Simulation summary

[r2SCAN] ordered Ta0.8Nb0.2C (001) surface (I4/m), d_slab = 6.7 Å: surface energy = 1.64 J/m²
[HISS] AsIn3SSe2 (100) surface (Pmn21), d_slab = 10.3 Å (remark: doubtful: it includes the strain energy of another functional's geometry): surface energy = 0.42 J/m²